r²SCAN run on tetragonal (P42/nmc) Hf0.5Zr0.5O2 co-doped with Y on 6.25% and Sc on 6.25% of the cation sites, with compensating vacancies on 3.12% of the O sites, fully relaxed Hf14Zr14Y2Sc2O62 supercell, one special quasi-random structure (remark: not checked against measurements) finished: computed Eg (counting any defect levels) = 4.53 eV
ωB97M-V//r²SCAN+rVV10 run on α-cristobalite SiO2(101) with single silanols (one OH per surface Si) at 4.9 per nm², reaction O-SiH2I* + NH3 → O-SiH2(NH2)* + HI (co-reactant's ligand exchange; following O-H* + SiH2I2 → O-SiH2I* + HI; the grafted Si is bonded to one O of the surface), 1.63 nm² slab cell (remark: not checked against measurements) finished: adsorption energy before reaction, E(adsorbed) − E(separated) = -0.65 eV, reaction energy after desorption of the gaseous product, relative to the separated reactants = 0.04 eV, reaction energy to the adsorbed product state, referenced to the separated reactants, before desorption = -0.21 eV, E_des (product) = 0.25 eV
r²SCAN+rVV10 run on bare copper(111), reaction toluidine → C7H8N* + H* (by N-H scission; toluidine = p-toluidine), lateral cell area: 0.88 nm² finished: dTS(N–H) of the bond cleaved in the reaction = 1.63 angstrom, lower bound for the imaginary normal-mode frequency of the first-order saddle point = 1066 cm-1
r²SCAN + transition-state theory run on single H2 molecule in an interstitial position in low-density (5.53 g/cm³) amorphous InGaZnO4, mean over sites beside voids (remark: a learned potential made the glass; not checked against measurements) finished: log10(Γ/s⁻¹) of the minimum-barrier H2 → H(metal) + hydroxyl transition, q = 0, T = 100 °C = 3.2, log10(Γ/s⁻¹) of the minimum-barrier H2 → H(metal) + hydroxyl transition, q = 0, T = 250 °C = 5.5, log10(Γ/s⁻¹) of the minimum-barrier H2 → H(metal) + hydroxyl transition, q = 0, T = 400 °C = 6.8
r²SCAN run on alpha-SnO [P4/nmm], interstitial H, charge +1, atom: O with 1 H at 0.99 Å and 3 Sn at 2.24 to 2.34 Å, 1.0 Å from the defect finished: QTAIM atomic charge of O in the ground state = -1.34 e, Δq_Bader(O) relative to the pristine bulk = -0.02 e
ωB97M-V/C-PCM//B3LYP-D4 run on Ta–N bond scission by HF(aq) in the TaO(OH)2-NHTaO(OH)2 cluster model of an oxidized Ta nitride surface, 3 additional explicit H₂O, etchant at 1 mol L⁻¹, path starting with binding of the new group at the metal center (remark: this method missed its lab check; B3LYP-D4 and ωB97M-V disagree, so the saddle may be misplaced; a lower path may exist; the metal has fewer neighbors than in many solids, so may react far more easily than its film; the metal may hold too few waters; ωB97M-V's barriers on metals are below measured ones; forms with a further bridge, which can be much lower, were left out) finished: Gibbs free energy barrier at 25 °C (largest rise from the reactants or any preceding minimum) = 172.5 kJ mol⁻¹, log10 of the per-bond transition state theory rate in s⁻¹ at 25 °C in 1 M etchant = -17.4
r²SCAN+rVV10 run on slab model of the antipolar orthorhombic Pbca HfO2 (100) surface (free-standing, 6 cation layers), 10.0 x 5.2 x 5.0 Å reference cell for hkl, uncovered surfaces (remark: not checked against measurements; the k-mesh can miss a band edge) finished: electron affinity E_vac − EC (bulk EC, avg. of both faces) = 3.06 eV
LAK + Boltzmann transport run on pristine Zr-terminated (010) surface of CrB-type ZrAl, surface termination: first layer 0.96 Å above second layer ((Al)), primitive in-plane cell (remark: the same calculation in r2SCAN missed its lab check on pure metals) finished: diffuse scattering fraction 1 - p (0 for specular scattering) = 0.091, excess resistivity × film thickness per surface, thick-film limit, mean over current directions = 1.83 μΩ cm nm, (ρ − ρ_bulk)·d per surface of a thick film, current parallel to [100] = 0.31 μΩ cm nm, (ρ − ρ_bulk)·d per surface of a thick film, current parallel to [001] = 3.36 μΩ cm nm, diffuse scattering fraction 1 - p before relaxation (0 for specular scattering) = 0.083, resistivity size-effect coefficient per surface, Δρ × t, thick-film limit, diffuse limit (p = 0) = 20.25 μΩ cm nm
PBEsol run on Cu solute at the Σ13 (31-40)/[0001] symmetrical tilt grain boundary of hcp Ru, 0.83 nm² per solute atom (remark: only its sign in r2SCAN was checked against measurements) finished: Δ(2γ_int) per solute atom in the Rice-Wang model, solute at its most stable site on either fracture surface (negative = embrittling) = -0.88 eV
RPBE-D3//r²SCAN+rVV10 run on ClF3 adsorbed on F-terminated Si(100)-(2×1) with one F per dimer atom, undissociated, 0.85 molecules/nm² (remark: not checked against measurements; at best metastable, as a reacted form is lower in r2SCAN+rVV10) finished: E_ads (negative for stable adsorption) = -0.29 eV
PBEsol on HSE06 geometries run on 4H-SiC, fluorine-for-carbon substitution next to the carbon vacancy, 4H polytype, charge 0, spin 1/2, on the quasi-cubic site of C and the quasi-cubic site of C, about C1 symmetry, nucleus: Si with 3 C at 1.88 to 1.96 Å and 1 Si at 2.43 Å, 2.96 Å from the atom with the most spin (remark: the isotropic part lacks core polarization) finished: isotropic HFCC of ²⁹Si = -55.1 MHz, ²⁹Si anisotropic hyperfine parameter b (with A∥ = a + 2b) = -3.31 MHz
optB88-vdW//rev-vdW-DF2 run on dissociation of adsorbed CH3CH2CH into adsorbed CH3CH2C and H on Si/Ti-terminated C54 TiSi2(131) (a < b < c setting) (remark: the same calculation in rev-vdW-DF2 missed its lab check) finished: reaction barrier measured from the adsorbed reactant = 0.86 eV
r²SCAN+rVV10 run on NH2/NH-terminated a-Si3N4 (4.3 NH2 nm⁻², 4.3 NH nm⁻²), etch step (*N)2SiF2 + H2O(g) → (*N)SiF2(OH) + *NH (H2O breaking the Si-N back bond; once the site has reacted with 1 HF), fourfold-coordinated Si, initially 1.59/1.61 Å from its F neighbors and 1.73/1.75 Å from its N neighbors, 1.73 Å bond dissociates, 1.16 nm² simulation cell (remark: its edge-sharing tetrahedra may be unusually reactive; one patch of a glass that a learned potential made; one site of one small amorphous model; the surface is metastable, as it has a lower form) finished: ZPE correction to ΔE_rxn (product relative to separated reactants) = 0.12 eV
optB88-vdW//rev-vdW-DF2 run on Mo(321) with adsorbed cyclo-C(CH2CH3)(O)CCCHCHCH (remark: the same calculation in rev-vdW-DF2 missed its lab check) finished: E_f [CH4(g)/H2O(g)/H2(g) reference] = 5.18 eV
HSE06 on r²SCAN geometries run on AlP [F-43m], twin lamella three spacings thick on (111), both faces together, repeated every 57 Å (remark: not checked against measurements) finished: computed band gap of the perfect crystal = 2.281 eV
r²SCAN+rVV10 run on polar o-ZrO2 with 3.12% of the cations replaced by Sr and 1.56% of the O sites left vacant as compensation, one Zr31SrO63 quasi-random supercell as a single-domain (001) film, equibiaxial strain of -2%, Voigt axes set with 1 on the long axis and 3 on the polarization vector counted from the fluorite structure (remark: not checked against measurements) finished: C11 = 421 GPa, C22 = 361 GPa, C33 = 384 GPa, C23 = 135 GPa, C13 = 133 GPa, C12 = 186 GPa